Simulation summary

At the DFT-HSE06 level, the (001) facet of NaCrF₆ (Fm3̄m) (4.1 Å thin film) shows a highest spin moment of any atom of 0.900 μ_B.
According to r²SCAN+D3(BJ), Sn₂PtSe₂S₄ (Cm) has a mean atomic volume of 22.7 Å³ per atom.
At the BEEF-vdW level, a neutral S vacancy (2-fold site) in In2Ga3P3S3 (Pm) (33-atom cell) shows a calculated width of the largest electronic gap close to EF of 0.899 eV and a calculated HOMO-LUMO gap of 0.899 eV.
According to DFT-PBEsol, the (11-20) surface of Ti3VC2P2 (P3m1) (7.8 Å film) has an E_surf of 2.63 J m-2.